First-principles data

At the r2SCAN level, Ga3W(NO2)4(NO3)16 (P1, triclinic) shows a density of 2.44 g/cm³, an energy above competing phases of 51 meV/atom and a cohesive energy of 3.79 eV/atom.

According to r2SCAN, Ca7CoPt24O48 (Cmmm, orthorhombic) has a density of 10.20 g/cm³, an energy above competing phases of 6 meV/atom and a cohesive energy of 4.83 eV/atom.

At the r²SCAN+rVV10 level, Zr10Ga3Sb3 (P-62m, hexagonal) shows a density of 7.27 g/cm³, an energy above competing phases of 21 meV/atom, a cohesive energy of 5.55 eV/atom and a states at Fermi level of 0.46 per eV per atom.

At the r²SCAN+rVV10 level, Hg24Cd7MoSe32 (Cm) shows a density of 7.39 g/cm³, an energy above competing phases of 70 meV/atom, a cohesive energy of 2.18 eV/atom and a states at Fermi level of 0.05 per eV per atom.